Simulation summary

DFT (r2SCAN) predicts that CoBa$_2$O$_4$ in Pnma, no. 62 has a density of 5.62 g/cm³, an energy above competing phases of -11 meV/atom and a cohesive energy of 5.17 eV/atom. hybrid DFT (HSE06) gives W$_2$BaO$_6$ in Cmcm, no. 63 a density of 7.95 g/cm³ and an energy above competing phases of 80 meV/atom. DFT (r2SCAN) gives AlFe$_{14}$Ge in Pm$\bar{3}$m, no. 221 a density of 7.66 g/cm³, an energy above competing phases of 6 meV/atom, a cohesive energy of 4.63 eV/atom and a states at Fermi level of 0.39 per eV per atom. r²SCAN+U gives V$_2$MnO$_5$ in Cmcm, no. 63 a density of 4.30 g/cm³ and an energy above competing phases of 24 meV/atom. DFT (r2SCAN) gives Nb3Cr3N in Fd-3m a density of 7.92 g/cm³, an energy above competing phases of 107 meV/atom, a cohesive energy of 5.28 eV/atom and a states at Fermi level of 0.69 per eV per atom. r²SCAN+rVV10 predicts that AsP in R3m, no. 160 has a density of 3.24 g/cm³, an energy above competing phases of 100 meV/atom and a cohesive energy of 3.20 eV/atom. r²SCAN+rVV10 predicts that YLiAsH in P4/nmm, no. 129 has a density of 4.65 g/cm³, an energy above competing phases of 34 meV/atom and a cohesive energy of 3.96 eV/atom. DFT (r2SCAN) gives Sc$_4$CaO$_6$ in C2/m, no. 12 a density of 3.96 g/cm³, an energy above competing phases of 128 meV/atom, a cohesive energy of 6.59 eV/atom and a states at Fermi level of 0.33 per eV per atom. DFT (r2SCAN) gives PaLi$_3$Se$_4$ in P2/c, no. 13 a density of 5.30 g/cm³, an energy above competing phases of -46 meV/atom and a cohesive energy of 4.17 eV/atom. Experiment gives CdGa2Se4 (I-4) a density of 5.32 g/cm³ (defect chalcopyrite). DFT (r2SCAN) predicts that defect chalcopyrite cadmium selenogallate has a density of 5.16 g/cm³, an energy above competing phases of -19 meV/atom and a cohesive energy of 3.16 eV/atom. r²SCAN+rVV10 predicts that bis(pentafluorophenyl)tellurium in P2$_1$, no. 4 has a density of 2.59 g/cm³, an energy above competing phases of 422 meV/atom and a cohesive energy of 5.25 eV/atom. DFT (r2SCAN) gives InPtLu in P$\bar{6}$2m, no. 189 a density of 12.93 g/cm³, a cohesive energy of 5.22 eV/atom and a states at Fermi level of 0.673 per eV per atom. DFT (r2SCAN) gives Ta$_2$TeSe$_2$ in P2$_1$/m, no. 11 a density of 9.79 g/cm³, an energy above competing phases of 13 meV/atom, a cohesive energy of 5.36 eV/atom and a states at Fermi level of 0.39 per eV per atom. DFT (r2SCAN) predicts that Mg7In5 in P4/mmm has a density of 4.56 g/cm³, an energy above competing phases of 11 meV/atom, a cohesive energy of 2.12 eV/atom and a states at Fermi level of 0.38 per eV per atom. r²SCAN+U predicts that V$_2$NbO$_6$ in Amm2, no. 38 has a density of 5.01 g/cm³ and an energy above competing phases of 4 meV/atom. Experiment gives MgIn2S4 (Fd-3m) a density of 4.132 g/cm³ (spinel, X-ray density). r²SCAN+rVV10 predicts that spinel magnesium thioindate has a density of 4.07 g/cm³, an energy above competing phases of -10 meV/atom and a cohesive energy of 3.83 eV/atom.